compound & space group & method & heat of formation [eV per atom] \\
\hline
NaAlGe & P4/nmm & r²SCAN0 & -0.27 \\